r²SCAN with HSE06 band edges predicts that substitutional Sb on the Zn site (Sb_Zn) in dizinc stannate in P4_122, No. 91 (4c site, 4 O neighbors, mean distance 1.99 Å, chemical potentials giving the lowest formation energy: Δμ(Sb) = 0 eV, Δμ(Zn) = -0.92 eV (elemental references)) (remark: an unsure finite-size correction; not checked against measurements) has a ΔEf(q = +3) with the Fermi energy at the VBM of -4.71 eV and a defect formation energy with EF halfway between the VBM and CBM of 0.19 eV.

r²SCAN with HSE06 band edges gives interstitial F in zinc-blende GeSi in F-43m (in the growth that favours it most, with chemical potentials relative to the elements of -4.24 eV for F) (remark: a lower state may be missing; not checked against measurements) a ΔEf(q = +1) with the Fermi energy at the VBM of 2.17 eV, a ΔEf(q = -1) with the Fermi energy at the VBM of 2.80 eV and a defect formation energy with EF halfway between the VBM and CBM of 2.25 eV.

r²SCAN with HSE06 band edges predicts that an interstitial Ti atom (Ti_i) in fluorite calcium difluoride (optimal growth conditions for doping, Ti at 0 eV on a chemical-potential scale where the pure element is 0) (remark: a lower state may be missing; the guest may have taken a host atom's site; an unsure finite-size correction; not checked against measurements) has a ΔEf(q = +4) with the Fermi energy at the VBM of -16.41 eV and a ΔEf(q = +3) with the Fermi energy at the VBM of -13.38 eV.

r²SCAN with HSE06 band edges predicts that substitutional Ru on the Si site (Ru_Si) in 3C-carborundum in F-43m, No. 216 (at the chemical-potential limit giving the lowest formation energy, Δμ(Ru) = -0.73 eV, Δμ(Si) = -0.59 eV (elemental references)) (remark: not checked against measurements) has a ΔEf(q = +2) with the Fermi energy at the VBM of 2.74 eV, a ΔEf(q = +1) with the Fermi energy at the VBM of 3.10 eV, a ΔEf(q = 0) with the Fermi energy at the VBM of 4.13 eV, a ΔEf(q = -1) with the Fermi energy at the VBM of 6.91 eV and a defect formation energy with EF halfway between the VBM and CBM of 4.13 eV.

r²SCAN with HSE06 band edges predicts that substitutional P on the Zr site (P_Zr) in zirconium(IV) oxide in P4_2/nmc, No. 137 (at the chemical-potential limit giving the lowest formation energy, Δμ(P) = 0 eV, Δμ(Zr) = -4.04 eV (elemental references)) (remark: not checked against measurements) has a ΔEf(q = +1) with the Fermi energy at the VBM of -2.11 eV, a ΔEf(q = -1) with the Fermi energy at the VBM of 6.99 eV and a defect formation energy with EF halfway between the VBM and CBM of 0.75 eV.

r²SCAN with HSE06 band edges predicts that substitutional Si on the In site (Si_In) in wurtzite indium mononitride in P6_3mc, No. 186 (μ_Si = -2.71 eV and μ_In = 0 eV, referenced to the elements) (remark: an unsure finite-size correction; not checked against measurements) has a ΔEf(q = +1) with the Fermi energy at the VBM of -1.03 eV and a defect formation energy with EF halfway between the VBM and CBM of -0.69 eV.

r²SCAN with HSE06 band edges predicts that substitutional Al on the Ga site (Al_Ga) in β-gallium sesquioxide in C2/m, No. 12 (4i Wyckoff site, 4 O neighbours, mean distance 1.85 Å, most favourable growth conditions, Δμ_Al = -3.22 eV and Δμ_Ga = -0.17 eV relative to the elemental phases) (remark: not checked against measurements) has a ΔEf(q = 0) with the Fermi energy at the VBM of 0.15 eV and a defect formation energy with EF halfway between the VBM and CBM of 0.15 eV.

r²SCAN with HSE06 band edges predicts that substitutional Ta on the Cd site (Ta_Cd) in zinc-blende cadmium monosulfide in F-43m, No. 216 (at the chemical-potential limit giving the lowest formation energy, Δμ(Ta) = -0.63 eV, Δμ(Cd) = 0 eV (elemental references)) (remark: an unsure finite-size correction; not checked against measurements) has a ΔEf(q = +3) with the Fermi energy at the VBM of -2.23 eV and a defect formation energy with EF halfway between the VBM and CBM of 0.93 eV.

r²SCAN with HSE06 band edges gives substitutional B on the O site (B_O) in tetragonal hafnium(IV) oxide (at the chemical-potential limit giving the lowest formation energy, Δμ(B) = -1.56 eV, Δμ(O) = -5.59 eV (elemental references)) (remark: not checked against measurements) a ΔEf(q = +4) with the Fermi energy at the VBM of -12.87 eV, a ΔEf(q = -2) with the Fermi energy at the VBM of 13.90 eV and a ΔEf(q = -3) with the Fermi energy at the VBM of 17.56 eV.

r²SCAN with HSE06 band edges gives Ge on Al's site in Al7BN8 in Cm (an ordered alloy, on the 4b site with 4 N neighbours at a mean 1.88 Å, in the growth that favours it most, with chemical potentials relative to the elements of 0 eV for Ge and -2.23 eV for Al) (remark: a lower state may be missing; the host itself is unstable; the chemical potentials are unsure; not checked against measurements) a ΔEf(q = +1) with the Fermi energy at the VBM of -1.99 eV, a ΔEf(q = -1) with the Fermi energy at the VBM of 6.17 eV and a defect formation energy with EF halfway between the VBM and CBM of 0.55 eV.

r²SCAN with HSE06 band edges gives an interstitial Cr atom (Cr_i) in ferroelectric lithium metaniobate (optimal growth conditions for doping, Cr at -0.8 eV on a chemical-potential scale where the pure element is 0) (remark: a lower state may be missing; an unsure finite-size correction; the guest may have taken a host atom's site; not checked against measurements) a ΔEf(q = +6) with the Fermi energy at the VBM of -15.05 eV, a ΔEf(q = +5) with the Fermi energy at the VBM of -13.75 eV and a ΔEf(q = +4) with the Fermi energy at the VBM of -12.32 eV.

r²SCAN with HSE06 band edges gives interstitial Li in zinc-blende BP in F-43m (in the growth that favours it most, with chemical potentials relative to the elements of -0.83 eV for Li) (remark: a lower state may be missing; not checked against measurements) a ΔEf(q = +1) with the Fermi energy at the VBM of 1.02 eV and a defect formation energy with EF halfway between the VBM and CBM of 2.00 eV.

r²SCAN with HSE06 band edges predicts that interstitial P in wurtzite AlN in P63mc (in the growth that favours it most, with chemical potentials relative to the elements of 0 eV for P) (remark: a lower state may be missing; an unsure finite-size correction; not checked against measurements) has a ΔEf(q = +5) with the Fermi energy at the VBM of -1.25 eV, a ΔEf(q = +4) with the Fermi energy at the VBM of 0.14 eV, a ΔEf(q = +3) with the Fermi energy at the VBM of 1.20 eV and a ΔEf(q = +2) with the Fermi energy at the VBM of 3.44 eV.

r²SCAN+rVV10 with HSE06 band edges + a hydrogenic model with r²SCAN's band mass gives substitutional S on the As site (S_As) in In3AlAs4 in P-43m, No. 215 (ordered alloy, at the chemical-potential limit that minimizes the defect formation energy, μ_S = -1.77 eV and μ_As = -0.72 eV referenced to the elements) (remark: not checked against measurements) a ΔEf(q = 0) with the Fermi energy at the VBM of 0.79 eV.

r²SCAN with HSE06 band edges gives Gd on Ge's site in diamond-cubic Ge in Fd-3m (with chemical potentials relative to the elements of 0 eV for Gd and 0 eV for Ge) (remark: an unsure finite-size correction; the guest's 4f shell is frozen; not checked against measurements) a ΔEf(q = -1) with the Fermi energy at the VBM of 1.67 eV, a ΔEf(q = -2) with the Fermi energy at the VBM of 2.80 eV and a defect formation energy with EF halfway between the VBM and CBM of 1.29 eV.

r²SCAN+rVV10 with HSE06 band edges predicts that an interstitial B atom (B_i) in tellurium-I (optimal growth conditions for doping, B at 0 eV on a chemical-potential scale where the pure element is 0) (remark: an unsure finite-size correction; a lower state may be missing; not checked against measurements) has a ΔEf(q = +1) with the Fermi energy at the VBM of 2.08 eV, a ΔEf(q = 0) with the Fermi energy at the VBM of 2.42 eV, a ΔEf(q = -1) with the Fermi energy at the VBM of 2.90 eV, a ΔEf(q = -3) with the Fermi energy at the VBM of 4.35 eV and a defect formation energy with EF halfway between the VBM and CBM of 2.39 eV.

r²SCAN with HSE06 band edges gives an interstitial Co atom (Co_i) in tetragonal lead(II) titanate (optimal growth conditions for doping, Co at 0 eV on a chemical-potential scale where the pure element is 0) (remark: a lower state may be missing; not checked against measurements) a ΔEf(q = +3) with the Fermi energy at the VBM of -2.77 eV, a ΔEf(q = +2) with the Fermi energy at the VBM of -2.03 eV, a ΔEf(q = +1) with the Fermi energy at the VBM of -0.31 eV and a defect formation energy with EF halfway between the VBM and CBM of 1.02 eV.

r²SCAN with HSE06 band edges gives substitutional Si on the Ti site (Si_Ti) in rutile titanium(IV) oxide in P4_2/mnm, No. 136 (at the chemical-potential limit giving the lowest formation energy, Δμ(Si) = -1.65 eV, Δμ(Ti) = -2.55 eV (elemental references)) (remark: not checked against measurements) a ΔEf(q = +2) with the Fermi energy at the VBM of 0.50 eV, a ΔEf(q = +1) with the Fermi energy at the VBM of 0.77 eV, a ΔEf(q = 0) with the Fermi energy at the VBM of 1.05 eV and a defect formation energy with EF halfway between the VBM and CBM of 1.05 eV.

r²SCAN with HSE06 band edges + a polaron self-interaction correction gives substitutional Ca on the Ga site (Ca_Ga) in IGZO in R3m, No. 160 (at the chemical-potential limit giving the lowest formation energy, Δμ(Ca) = -5.47 eV, Δμ(Ga) = -3.76 eV (elemental references)) (remark: not checked against measurements) a ΔEf(q = 0) with the Fermi energy at the VBM of 2.32 eV.

r²SCAN with HSE06 band edges gives an interstitial B atom (B_i) in CuAu-ordered GaAlAs2 (atomically ordered alloy, growth limit most favourable to defect formation, boron chemical potential of -0.09 eV measured from the element) (remark: a lower state may be missing; not checked against measurements) a ΔEf(q = +3) with the Fermi energy at the VBM of 3.32 eV, a ΔEf(q = +2) with the Fermi energy at the VBM of 3.48 eV, a ΔEf(q = +1) with the Fermi energy at the VBM of 3.23 eV, a ΔEf(q = 0) with the Fermi energy at the VBM of 4.60 eV, a ΔEf(q = -1) with the Fermi energy at the VBM of 5.62 eV and a ΔEf(q = -2) with the Fermi energy at the VBM of 7.55 eV.

r²SCAN with HSE06 band edges predicts that an interstitial B atom (B_i) in tetragonal germanium(IV) oxide (optimal growth conditions for doping, B at -2.26 eV on a chemical-potential scale where the pure element is 0) (remark: a lower state may be missing; an unsure finite-size correction; not checked against measurements) has a ΔEf(q = +3) with the Fermi energy at the VBM of -4.76 eV and a defect formation energy with EF halfway between the VBM and CBM of 0.87 eV.

r²SCAN with HSE06 band edges gives Fe on Si's site in Si2ON2 in Cmc21 (in the growth that favours it most, with chemical potentials relative to the elements of 0 eV for Fe and -1.69 eV for Si) (remark: not checked against measurements) a ΔEf(q = +2) with the Fermi energy at the VBM of 2.98 eV, a ΔEf(q = +1) with the Fermi energy at the VBM of 2.97 eV, a ΔEf(q = 0) with the Fermi energy at the VBM of 3.81 eV, a ΔEf(q = -1) with the Fermi energy at the VBM of 5.55 eV and a defect formation energy with EF halfway between the VBM and CBM of 2.24 eV.

r²SCAN+rVV10 with HSE06 band edges predicts that substitutional Cu on the As site (Cu_As) in alpha-diarsenic triselenide (Wyckoff site 4e with 3 Se neighbors at an average distance of 2.43 Å, under the growth conditions most favorable to the defect, Δμ_Cu = -0.31 eV and Δμ_As = -0.24 eV relative to the elemental phases) (remark: not checked against measurements) has a ΔEf(q = +3) with the Fermi energy at the VBM of 1.48 eV, a ΔEf(q = +2) with the Fermi energy at the VBM of 0.56 eV, a ΔEf(q = +1) with the Fermi energy at the VBM of 1.10 eV, a ΔEf(q = 0) with the Fermi energy at the VBM of 1.36 eV and a ΔEf(q = -2) with the Fermi energy at the VBM of 3.40 eV.

r²SCAN+rVV10 with HSE06 band edges gives substitutional As on the Cd site (As_Cd) in wurtzite cadmium(II) selenide in P6_3mc, No. 186 (at the chemical-potential limit giving the lowest formation energy, Δμ(As) = 0 eV, Δμ(Cd) = -1.22 eV (elemental references)) (remark: the defect may not keep this charge in a larger cell; an unsure finite-size correction; not checked against measurements) a ΔEf(q = +3) with the Fermi energy at the VBM of 0.47 eV.